Calculated properties

Sr2HfZrO6 (P4/mmm, no. 123)
functional: MACE-MPA-0 (machine-learned potential)
V/N: 14.5 A^3/atom

Ti5Nb (Pmmm, no. 47)
functional: PET-MAD-S 1.6 (machine-learned potential)
remark: doubtful: it relaxed to a cell whose proportions differ from the given one's by over 8%
V/N: 17.6 A^3/atom

NaLaRu2O6 (I-42m, no. 121)
functional: DFT (PBE)
V/N: 12.0 A^3/atom

ordered In1.5Ga0.5O3 (R3, no. 146)
functional: CHGNet 0.3.0 (machine-learned potential)
V/N: 12.4 A^3/atom

ordered Sn0.5Ge0.5Se (R-3m, no. 166), under biaxial strain of -0.5% in the (0001) plane
functional: DFT (PBE)
V/N: 25.3 A^3/atom

MnCrTi2O6 (R3)
functional: DFT (PBEsol)
V/N: 10.1 A^3/atom

Hf3Al3C5 (P63/mmc), -0.5% biaxial strain in the (0001) plane
functional: DFT (PBE)
V/N: 11.9 A^3/atom

Ga2AlPAs2 (Pm, no. 6)
functional: r2SCAN meta-GGA
V/N: 21.9 A^3/atom